Simulation summary

Task: estimate the ωB97M-V//ωB97X-D3(BJ) result for the TiH2Br2···AlH2Br product complex formed by gas-phase ligand exchange between TiHBr3 and AlH3 (singlet spin state) (remark: not checked against measurements).
Answer: enthalpy at 298 K relative to the separated reactants -113.5 kJ/mol